1. amorphous SiO2 surface with OH at an areal density of 4.1 nm⁻², N atom (in C3H10N, which has no bond to the surface; bonded to H and 3 C; donating an H bond to O) of reacted NMe3 (turned into C3H10N (with H from the slab, with no bond to the surface)), 0.69 nm⁻² coverage: HSE06 ΔSCF on r²SCAN+rVV10 geometries (remark: its lab check passed, but had no case like this; one small patch, and a learned potential made the glass; the surface is metastable, as it has a lower form; other products may be lower) core-level N 1s binding energy (from the vacuum level of the adsorbate-free surface, calibrated to one measured line) 407.51 eV
2. amorphous Si3N4 with 4.3 F and 4.3 NH per nm², surface N atom (bonded to H and 2 Si; donating an H bond to O; 2.5 Å below the adsorbate-free surface's top heavy atom) beside reacted H2O (split into OH (on Si) and H (on N)), 0.86 nm⁻² coverage: r²SCAN ΔSCF on r²SCAN+rVV10 geometries (remark: its lab check passed, but had no case like this; one small patch, and a learned potential made the glass; the surface is metastable, as it has a lower form; other products may be lower) core-level N 1s binding energy (from the vacuum level of the adsorbate-free surface, calibrated to one measured line) 402.91 eV, core-level N 1s binding-energy shift (relative to the substrate's own line) 0.09 eV, initial-state part of the N 1s shift (relative to the substrate's own line) -0.31 eV, final-state (screening) part of the N 1s shift (relative to the substrate's own line) 0.40 eV